First-principles data

We ran ωB97M-V//ωB97X-D3(BJ) on the reactant complex of the gas-phase ligand exchange Rh(hfac)(CO)2 + BH3 → RhH(CO)2 + BH2OC(CF3)(CHC(CF3)(O)) (singlet; hfac: hexafluoroacetylacetonate) (remark: not checked against measurements) and found that its enthalpy at 298 K with respect to the infinitely separated reactants is -35.4 kJ/mol.

We ran PW6B95-D3(BJ)//ωB97X-D3(BJ) on an intermediate of the gas-phase ligand exchange Al(CH3)2Cl + Al(N(CH3)2)3 → Al(N(CH3)2)(CH3)Cl + Al(N(CH3)2)2(CH3) (singlet state, after bond formation but before bond cleavage) (remark: not checked against measurements) and found that its enthalpy at 298 K with respect to the infinitely separated reactants is -148.8 kJ/mol.

When the reactant complex of the gas-phase protolysis YCp3 + HCOOH → Y(HCOO)Cp2 + CpH (singlet) is calculated with PW6B95-D3(BJ)//ωB97X-D3(BJ) (remark: not checked against measurements), the enthalpy at 298 K with respect to the infinitely separated reactants is -62.1 kJ/mol.

We ran PW6B95-D3(BJ)//ωB97X-D3(BJ) on the reactant complex of the gas-phase protolysis Ti(CH3CH(CH3)O)4 + HCl → Ti(CH3CH(CH3)O)3Cl + CH3CH(CH3)OH (calculated as a singlet) (remark: not checked against measurements) and found that its enthalpy at 298 K with respect to the infinitely separated reactants is -34.7 kJ/mol.

When the reactant complex of the protolysis reaction SnCl2 + CH3CH(CH3)OH → Sn(CH3CH(CH3)O)Cl + HCl in the gas phase (calculated as a singlet) is calculated with ωB97M-V//ωB97X-D3(BJ) (remark: not checked against measurements), the enthalpy at 298 K with respect to the infinitely separated reactants is -80.7 kJ/mol.

We ran PBE0-D3(BJ)//ωB97X-D3(BJ) on the complex of Ti(CH3)3Cl with Al(CH3)2Cl formed when Ti(CH3)2Cl2 and Al(CH3)3 exchange ligands in the gas phase (calculated as a singlet) (remark: not checked against measurements) and found that its enthalpy at 298 K with respect to the infinitely separated reactants is -55.5 kJ/mol.

When the reactant complex (RC) of the protolysis CoCl2(g) + CH3OH(g) → Co(CH3O)Cl(g) + HCl(g) (on the quartet potential energy surface) is calculated with PBE0-D3(BJ)//ωB97X-D3(BJ) (remark: not checked against measurements), the enthalpy at 298 K with respect to the infinitely separated reactants is -87.8 kJ/mol.

When the pre-reactive complex for gas-phase ligand exchange between W(CH3)3Br2 and Al(CH3)3 to form W(CH3)4Br and Al(CH3)2Br (2S+1 = 2) is calculated with r²SCAN-D4//ωB97X-D3(BJ) (remark: not checked against measurements; strong spin-orbit coupling is left out), the enthalpy at 298 K with respect to the infinitely separated reactants is -37.4 kJ/mol.

When the reactant complex (RC) for MoI4 + (CH3)3CNH2 → Mo((CH3)3CNH)I3 + HI (protolysis, gas phase) (spin multiplicity 3) is calculated with ωB97M-V//ωB97X-D3(BJ) (remark: not checked against measurements), the enthalpy at 298 K with respect to the infinitely separated reactants is -88.7 kJ/mol.

When the product complex of the gas-phase protolysis NiCp2 + CH3CH2OH → Ni(CH3CH2O)Cp + CpH (spin multiplicity 3) is calculated with r²SCAN-D4//ωB97X-D3(BJ) (remark: not checked against measurements), the enthalpy at 298 K with respect to the infinitely separated reactants is 51.8 kJ/mol.

We ran PBE0-D3(BJ)//ωB97X-D3(BJ) on the reactant complex of the gas-phase abstraction Pt(MeCp)(CH3)3 + CF3 → Pt(MeCp)(CH2)(CH3)2 + CHF3 (doublet) (remark: not checked against measurements) and found that its enthalpy at 298 K with respect to the infinitely separated reactants is -3.5 kJ/mol.

When the reactant complex of the gas-phase protolysis WH(CH3O)Cp2 + CH3OH → W(CH3O)2Cp2 + H2 (calculated as a singlet) is calculated with PW6B95-D3(BJ)//ωB97X-D3(BJ) (remark: not checked against measurements), the enthalpy at 298 K with respect to the infinitely separated reactants is -43.6 kJ/mol.